According to transition-state theory on rev-vdW-DF2//r²SCAN+rVV10 (no better than guessing on published processes), the initial uptake of tricarbonyl(cycloheptatriene)molybdenum with no inhibitor on clean molybdenum (110) versus OH-terminated amorphous TiO2 (4.1 OH/nm²) (partial pressure of the precursor: 10 Pa) (remark: this method missed its lab check on sticking probabilities; first steps on ideal surfaces, not a film's selectivity; one patch of a glass that a learned potential made; the limits are for a further step that takes 1 s or no time; this approach missed its lab check on selectivity; uptake on Mo(110) may be too high) has a lower limit of log10 r_uptake(Mo(110)) − log10 r_uptake(TiO2) at 150 °C of 4.5, a lower limit of log10 r_uptake(Mo(110)) − log10 r_uptake(TiO2) at 250 °C of 4.9, a lower limit of log10 r_uptake(Mo(110)) − log10 r_uptake(TiO2) at 350 °C of 5.2, a log10(uptake rate on Mo(110) / uptake rate on TiO2) at 150 °C, upper limit of 11.5, a log10(uptake rate on Mo(110) / uptake rate on TiO2) at 250 °C, upper limit of 13.0 and a log10(uptake rate on Mo(110) / uptake rate on TiO2) at 350 °C, upper limit of 12.4.